Simulation summary

| Crystal | Symmetry | Method | Remark | Mixing energy relative to TaNb3O8 and TaV3O8 in the C2/m structure [meV atom⁻¹] |
|---|---|---|---|---|
| TaNb2VO8 | P-1 | DFT (PBE) | doubtful: the cell and its end members may not have kept one structure | -32.97 |